Simulation summary

Formula	Space group	Case	Method	Remark	Result
CsAgCdTe2	I-4m2	-	PBEsol	-	effective mass of electrons 0.14 m₀
orthorhombic copper germanium selenide	No. 44	N_Se defect (next to 2 Cu and 2 Ge), sublattice concentration 1/15	r2SCAN	-	lattice constant a 3.843 Å; cell length b 11.65 Å; unit-cell edge length c 5.502 Å; average nearest-neighbor distance at the 4-coordinate dopant site 1.952 Å; atomic volume change ΔΩ/Ω0 -4.781 %
BaNiF6	R-3m	(11-20) surface, 3.7 Å film	SG4	-	CBM depth below vacuum 6.4 eV
NbPd3Zn2	P4/mmm	Ta substituting for Nb, 1 in 4	PBEsol	-	substitution energy 0.0 eV
MgCuP (11-20) surface	No. 186	9.9 Å thick film	LDA	doubtful: the cells may differ in a second way, such as a distortion that only some of them made, so their differences needn't come from the stated change	valence band maximum below the vacuum level 4.3 eV
BiSb3Te6	Imm2	(100) surface, 6.5 Å film	HISS	doubtful	DOS near EF (about ±0.2 eV) 0.308 states/eV per atom
TaTiRu6	No. 25	-	BEEF-vdW	-	DOS near EF (about ±0.4 eV) 1.078 states/eV per atom
Co2Al5	No. 194	Ag_Co defect (12-fold site), sublattice concentration 1/8	LDA	-	DOS near EF (about ±0.4 eV) 0.303 states/eV per atom
ordered In0.5Al0.5Te	No. 160	-	PBEsol	-	C13 25.55 GPa; C33 69.12 GPa; C44 26.65 GPa; Poisson's ratio (Voigt–Reuss–Hill average) 0.261; longitudinal sound velocity vl (polycrystalline) 3.467 km/s; aggregate shear-wave velocity VS 1.972 km/s
Pb4CdTe3S2	No. 44	-	r2SCAN	-	atomic volume 30 Å3/atom
barium hexafluorotitanate (BaTiF6)	-	(11-20) film, ~7 Å thick, outermost F replaced by Br	HSE06	-	computed electronic band gap 3.2 eV
Ba3Se2Po (10-10) surface	No. 164	12.3 Å thick film	PBEsol	-	CBM depth below vacuum 2.7 eV